Computed values

PBE0 gives the point defect Vac_S× (site 1 of 3) in hexagonal AlVLa3S7 (P6_3) (24-atom supercell) (remark: not the ground state) a calculated largest gap near EF of 2.651 eV, a calculated HOMO-LUMO energy gap ΔEHL of 2.651 eV, a net spin magnetization integrated over the cell of 6 Bohr magnetons and a largest local magnetic moment (spin contribution) of 2.517 Bohr magnetons.
PBE0 predicts that the point defect V_O× (site 3 of 3) in monoclinic InAgSe2O8 (C2/m) (36-atom supercell) has a calculated largest gap near EF of 3.759 eV and a calculated HOMO-LUMO energy gap ΔEHL of 3.759 eV.